compound & system & method & remark & stable charge state at the VBM of GaN [e] & thermodynamically stable charge state at E_F = E_CBM in GaN [e] \\
\hline
Ga vacancy near the SiO2 interface on both polar faces of GaN & 6.0 Å into GaN from interface 1, Ga-polarity (0001) face of GaN touching SiO2, 4 bonds to N & r²SCAN & one site in one model; shallow levels aren't counted; the defect moves or rebonds away from this site & 3 & -3 \\
V_N–H pair near the Si3N4/GaN heterointerface on the polar faces & 1.4 Å from the N-face GaN (000-1) interface (interface 2) into the amorphous Si3N4 & HSE06 & one site in one model; shallow levels aren't counted; the passivant doesn't stay bonded at the defect; its depth differs with its charge & 2 & 0.00 \\